- Mn2O7PV (Cm), Zn_Mn, 1 in 8: GGA-PBEsol (remark: doubtful: the cell isn't fully relaxed) net spin magnetic moment per cell 35 μB, largest local magnetic moment (spin contribution) 3.985 μB
- Cl2Co3O10Se4 (C2/m), Fe_Co (site 2 of 2), 1 in 6: r²SCAN net spin magnetic moment per cell 19 μB, largest local magnetic moment (spin contribution) 3.541 μB
- ReO3-type tungsten trioxide, Cu_W, 1 in 8: GGA-PBEsol (remark: doubtful: the moment doesn't fit the electron count, so bands are partly filled on this k-mesh) net spin magnetic moment per cell 1.815 μB, largest local magnetic moment (spin contribution) 0.124 μB
- trirutile O6Ta2V, Sb_Ta, 1 in 8: r²SCAN0 (remark: not the ground state) net spin magnetic moment per cell 10 μB, largest local magnetic moment (spin contribution) 2.400 μB
- stannite Cu2CdSiTe4 (I-42m), Sc substituting for Cu, 1 in 8: r²SCAN (remark: doubtful: the moment doesn't fit the electron count, so bands are partly filled on this k-mesh) net spin magnetic moment per cell 0.838 μB, largest local magnetic moment (spin contribution) 0.399 μB
- CdO7Zn6 (Imm2), Cu_Zn (site 3 of 3), 1 in 12: GGA-PBEsol net spin magnetic moment per cell 1.031 μB, largest local magnetic moment (spin contribution) 0.566 μB
- Nb4Pt5Sn5 (P1), Al_Pt (7-fold site), 1 in 10: vdW-DF-cx net spin magnetic moment per cell 0.992 μB, largest local magnetic moment (spin contribution) 0.355 μB
- AlKO4Si (I-4), Ge_Al, 1 in 4: r²SCAN net spin magnetic moment per cell 1 μB, largest local magnetic moment (spin contribution) 0.281 μB